DFT results

aluminum interstitial in amorphous Zn2SiO4, charge +1, mean over cells
functional: PBEsol on r2SCAN geometries
remark: not checked against measurements; a learned potential made the glass
effective migration barrier over 10 Å, measured from the lowest site: 3.52 eV

lithium interstitial in amorphous Ta3N5, charge +1, mean over cells
functional: DD-PBE0 on r2SCAN geometries
remark: not checked against measurements; a learned potential made the glass; a lower path may be missing
effective migration barrier over 10 Å, measured from the lowest site: 2.08 eV

lanthanum interstitial in amorphous Al2O3, charge +3, mean over cells
functional: r2SCAN+rVV10 on r2SCAN geometries
remark: not checked against measurements; a learned potential made the glass; a lower path may be missing
effective migration barrier over 10 Å, measured from the lowest site: 5.25 eV

ruthenium interstitial in amorphous GeSe2, charge 0, mean over cells
functional: DD-PBE0 on r2SCAN geometries
remark: not checked against measurements; a learned potential made the glass; a saddle is unconfirmed; the guest binds to a flaw of the glass in some cells; an electronic state is unsure; a lower path may be missing
effective migration barrier over 10 Å, measured from the lowest site: 3.34 eV

interstitial Na atom in porous organosilicate glass (SiCOH) with two methyls per three Si atoms, charge +1, mean over cells
functional: r2SCAN meta-GGA
remark: not checked against measurements; the glass is a bond-switching model; a saddle is unconfirmed
effective migration barrier over 10 Å, measured from the lowest site: 0.64 eV

rhodium interstitial in amorphous HfO2, charge +1, mean over cells
functional: r2SCAN meta-GGA
remark: not checked against measurements; a learned potential made the glass; an electronic state is unsure; a lower path may be missing
effective migration barrier over 10 Å, measured from the lowest site: 3.31 eV

an extra In atom in amorphous Si3N4, charge +1, mean over cells
functional: r2SCAN+rVV10 on r2SCAN geometries
remark: not checked against measurements; a learned potential made the glass; the guest binds to a flaw of the glass in some cells; charge or spin leaves the guest in some cells; a lower path may be missing
effective migration barrier over 10 Å, measured from the lowest site: 5.42 eV

an extra Y atom in amorphous Si4O5N2, charge 0, mean over cells
functional: r2SCAN+rVV10 on r2SCAN geometries
remark: not checked against measurements; a learned potential made the glass; charge or spin leaves the guest in some cells; a lower path may be missing
effective migration barrier over 10 Å, measured from the lowest site: 3.43 eV

interstitial Sr impurity in hydrogenated silicon carbonitride dielectric (amorphous SiCN:H, [H] = 39 at.%), charge 0, mean over cells
functional: HSE06 on r2SCAN geometries
remark: not checked against measurements; the glass is a bond-switching model; a lower path may be missing
effective migration barrier over 10 Å, measured from the lowest site: 2.64 eV

excess Ru atom dissolved in OSG (SiCOH) with 1 methyl : 3 Si, charge 0, mean over cells
functional: HSE06 on r2SCAN geometries
remark: not checked against measurements; the glass is a bond-switching model; a saddle is unconfirmed; a lower path may be missing
effective migration barrier over 10 Å, measured from the lowest site: 2.30 eV

cobalt interstitial in amorphous Si3N4, charge +1, mean over cells
functional: HSE06 on r2SCAN geometries
remark: not checked against measurements; a learned potential made the glass; the guest binds to a flaw of the glass in some cells; a lower path may be missing
effective migration barrier over 10 Å, measured from the lowest site: 2.61 eV

single Ir atom inserted into an organosilicate glass network (SiCOH) with a 2:3 ratio of methyl groups to Si atoms, charge +1, mean over cells
functional: r2SCAN meta-GGA
remark: not checked against measurements; the glass is a bond-switching model; a saddle is unconfirmed; a lower path may be missing
effective migration barrier over 10 Å, measured from the lowest site: 3.21 eV

an extra Al atom in porous organosilicate glass (SiCOH) with two methyl groups to three Si, charge +1, mean over cells
functional: r2SCAN meta-GGA
remark: not checked against measurements; the glass is a bond-switching model
effective migration barrier over 10 Å, measured from the lowest site: 3.64 eV

low-density a-SiO2 with one extra Zn atom, charge 0, mean over cells
functional: r2SCAN+rVV10 on r2SCAN geometries
remark: not checked against measurements; the glass is a bond-switching model
effective migration barrier over 10 Å, measured from the lowest site: 0.27 eV

interstitial Cu in a-C:H (36 at.% H), charge 0, mean over cells
functional: PBEsol on r2SCAN geometries
remark: not checked against measurements; the glass is a bond-switching model
effective migration barrier over 10 Å, measured from the lowest site: 2.01 eV

copper interstitial in amorphous ZnSnO3, charge +1, mean over cells
functional: r2SCAN+rVV10 on r2SCAN geometries
remark: not checked against measurements; a learned potential made the glass
effective migration barrier over 10 Å, measured from the lowest site: 1.47 eV

calcium interstitial in amorphous Si4O5N2, charge 0, mean over cells
functional: r2SCAN meta-GGA
remark: not checked against measurements; a learned potential made the glass; a lower path may be missing
effective migration barrier over 10 Å, measured from the lowest site: 2.55 eV

a-SiO2 (1 OH : 6 Si) with a single Ru interstitial, charge 0, mean over cells
functional: PBEsol on r2SCAN geometries
remark: not checked against measurements; the glass is a bond-switching model; a lower path may be missing
effective migration barrier over 10 Å, measured from the lowest site: 2.04 eV

an extra Al atom in borosilicate glass with four B to 15 Si, charge +1, mean over cells
functional: DD-PBE0 on r2SCAN geometries
remark: not checked against measurements; the glass is a bond-switching model
effective migration barrier over 10 Å, measured from the lowest site: 2.78 eV

interstitial Ba in a-SiN:H with 20 at.% H, charge 0, mean over cells
functional: PBEsol on r2SCAN geometries
remark: not checked against measurements; the glass is a bond-switching model; a lower path may be missing; may be too low, as a lower state was found
effective migration barrier over 10 Å, measured from the lowest site: 3.74 eV

a-SiO2 (1 OH : 6 Si) with a single Mo interstitial, charge +1, mean over cells
functional: DD-PBE0 on r2SCAN geometries
remark: not checked against measurements; the glass is a bond-switching model; a lower path may be missing; a saddle is unconfirmed
effective migration barrier over 10 Å, measured from the lowest site: 3.51 eV

molybdenum interstitial in amorphous Si4O5N2, charge 0, mean over cells
functional: HSE06 on r2SCAN geometries
remark: not checked against measurements; a learned potential made the glass; a lower path may be missing
effective migration barrier over 10 Å, measured from the lowest site: 3.71 eV

silver interstitial in amorphous Na2Si2O5, charge +1, mean over cells
functional: DD-PBE0 on r2SCAN geometries
remark: not checked against measurements; a learned potential made the glass
effective migration barrier over 10 Å, measured from the lowest site: 1.10 eV

magnesium interstitial in amorphous Ta2O5, charge +2, mean over cells
functional: PBEsol on r2SCAN geometries
remark: not checked against measurements; a learned potential made the glass
effective migration barrier over 10 Å, measured from the lowest site: 1.63 eV

extra Ba atom in organosilicate glass (SiCOH) with one methyl group to each Si, charge +2, mean over cells
functional: r2SCAN meta-GGA
remark: not checked against measurements; the glass is a bond-switching model; a saddle is unconfirmed
effective migration barrier over 10 Å, measured from the lowest site: 1.31 eV

amorphous SiBCN with 8% H and one added Cu atom, charge +1, mean over cells
functional: r2SCAN meta-GGA
remark: not checked against measurements; the glass is a bond-switching model; the guest binds to a flaw of the glass in some cells; may be too low, as a lower state was found
effective migration barrier over 10 Å, measured from the lowest site: 1.91 eV

lithium interstitial in amorphous Y2Si2O7, charge +1, mean over cells
functional: r2SCAN meta-GGA
remark: not checked against measurements; a learned potential made the glass
effective migration barrier over 10 Å, measured from the lowest site: 1.51 eV